DFT results

Within PBEsol+DMFT, tetragonal W4Mo3 (space group #139) (-1% axial strain in the [110] direction) is found to have a maximum long-time d-shell magnetic moment in the paramagnetic phase of 0.054 μ_B, a maximum short-time (τ = 0) d-shell moment of 1.731 μ_B and a mass enhancement factor of 1.044.

Within PBEsol+DMFT, tetragonal PtNi6Cu (space group #123) is found to have a maximum long-time d-shell magnetic moment in the paramagnetic phase of 0.361 μ_B, a maximum short-time (τ = 0) d-shell moment of 1.046 μ_B and a mass enhancement factor of 2.157.

Within PBEsol+DMFT, Fe2Ru5Si (space group Pbam) (remark: not the ground state) is found to have a maximum long-time d-shell magnetic moment in the paramagnetic phase of 1.880 μ_B and a maximum short-time (τ = 0) d-shell moment of 2.431 μ_B.

YNi3B2 (space group P6/mmm) was studied in PBEsol+DMFT, where its maximum long-time d-shell magnetic moment in the paramagnetic phase equals 0.075 μ_B, its maximum short-time (τ = 0) d-shell moment equals 1.057 μ_B and its mass enhancement factor equals 1.189.

Within PBEsol+DMFT, tetragonal Ta4Pd (space group #87) is found to have a maximum long-time d-shell magnetic moment in the paramagnetic phase of 0.035 μ_B, a maximum short-time (τ = 0) d-shell moment of 0.861 μ_B and a mass enhancement factor of 1.006.

orthorhombic MgNiGaO4 (space group #74) (+0.5% isotropic strain within the (100) plane) was studied in PBEsol+DMFT, where its maximum long-time d-shell magnetic moment in the paramagnetic phase equals 0.960 μ_B, its maximum short-time (τ = 0) d-shell moment equals 1.373 μ_B and its mass enhancement factor equals 3.929.

Within PBEsol+DMFT, V5Se2S2 (space group C2/m) (+1.2% biaxial strain in the (001) plane) is found to have a maximum long-time d-shell magnetic moment in the paramagnetic phase of 0.344 μ_B, a maximum short-time (τ = 0) d-shell moment of 1.912 μ_B and a mass enhancement factor of 1.377.

Within PBEsol+DMFT, tetragonal MnFe4Ni15 (space group #123) is found to have a maximum long-time d-shell magnetic moment in the paramagnetic phase of 3.522 μ_B and a maximum short-time (τ = 0) d-shell moment of 3.686 μ_B.

Within PBEsol+DMFT, trigonal Ba3Fe2SnO9 (space group #164) is found to have a maximum long-time d-shell magnetic moment in the paramagnetic phase of 3.878 μ_B and a maximum short-time (τ = 0) d-shell moment of 4.025 μ_B.

tetragonal HgFe (space group #123) was studied in PBEsol+DMFT (remark: not the ground state), where its maximum long-time d-shell magnetic moment in the paramagnetic phase equals 2.393 μ_B and its maximum short-time (τ = 0) d-shell moment equals 2.596 μ_B.

Within PBEsol+DMFT, rhombohedral MnCrF6 (space group #148) is found to have a maximum long-time d-shell magnetic moment in the paramagnetic phase of 3.908 μ_B and a maximum short-time (τ = 0) d-shell moment of 3.948 μ_B.

Within PBEsol+DMFT, tetragonal Ir3Co4Rh (space group #99) (P = 6 GPa) is found to have a maximum long-time d-shell magnetic moment in the paramagnetic phase of 1.202 μ_B, a maximum short-time (τ = 0) d-shell moment of 1.727 μ_B and a mass enhancement factor of 2.387.